DFT results

C1 N1 Ti1 Zr1 in R3m, [11̄00] axis strained by -2.4%, remaining dimensions unchanged by r2SCAN → N(E) within ~0.2 eV of EF 0.287 states/eV per atom, average Fermi velocity 6.910 10⁵ m/s, ΔE vs. the undeformed cell 10.59 meV atom⁻¹, stress along the uniaxial loading direction (positive for tension) -12.68 GPa
Al1 Ga6 Hg1 in P4/mmm, 10 GPa by WC (remark: doubtful) → N(E) within ~0.2 eV of EF 0.306 states/eV per atom